First-principles data

Q: What does DFT-r2SCAN give for Ti3FeCu2Al3 (P-62m, No. 189)?
A: The Bader volume averaged over Ti sites is 11.0 Å³, the Bader volume averaged over Fe sites is 18.6 Å³, the Bader volume averaged over Cu sites is 19.1 Å³ and the Bader volume averaged over Al sites is 13.2 Å³.

Q: What does DFT-r2SCAN give for Ca7V3N9 (P21/m, No. 11)?
A: The Bader volume averaged over Ca sites is 12.6 Å³, the Bader volume averaged over V sites is 8.4 Å³ and the Bader volume averaged over N sites is 17.3 Å³.

Q: What does r²SCAN+rVV10 give for ordered Ba0.25Sr0.5Ca0.25S (P2/m, No. 10)?
A: The Bader volume averaged over Ba sites is 25.6 Å³, the Bader volume averaged over Sr sites is 19.0 Å³, the Bader volume averaged over Ca sites is 14.6 Å³ and the Bader volume averaged over S sites is 35.6 Å³.

Q: What does DFT-r2SCAN give for D03 FeCo3?
A: The Bader volume averaged over Fe sites is 10.7 Å³ and the Bader volume averaged over Co sites is 11.3 Å³.

Q: What does r²SCAN+rVV10 give for C6H5Cl2N (P21/c, No. 14)?
A: The Bader volume averaged over C sites is 9.8 Å³, the Bader volume averaged over H sites is 5.1 Å³, the Bader volume averaged over N sites is 15.4 Å³ and the Bader volume averaged over Cl sites is 28.9 Å³.

Q: What does DFT-r2SCAN give for FeAl (iron monoaluminide) (Imma, No. 74)?
A: The Bader volume averaged over Fe sites is 16.7 Å³ and the Bader volume averaged over Al sites is 8.8 Å³.

Q: What does DFT-r2SCAN give for Zr4PdCu3 (Pmm2, No. 25)?
A: The Bader volume averaged over Zr sites is 16.0 Å³, the Bader volume averaged over Pd sites is 22.8 Å³ and the Bader volume averaged over Cu sites is 18.9 Å³.

Task: estimate the DFT-r2SCAN result for TaNbCo (Fmmm, No. 69).
Answer: Bader volume averaged over Ta sites 16.3 Å³, Bader volume averaged over Nb sites 15.4 Å³ and Bader volume averaged over Co sites 14.3 Å³